First-principles data

Q: What does r2SCAN meta-GGA give for the O2 interstitial in amorphous Ga-Zn oxide with a cation ratio of Ga:Zn = 1:1 (E_F at the CBM, relative to O2 gas) (remark: a learned potential made the glass; not checked against measurements, and a related check on crystals missed; without dispersion)?
A: The standard deviation of the formation energy across sites adjacent to voids in charge state 0 is 0.27 eV, the standard deviation of the formation energy across sites adjacent to voids in charge state -1 is 0.41 eV and the standard deviation of the formation energy across sites adjacent to voids in charge state -2 is 0.28 eV.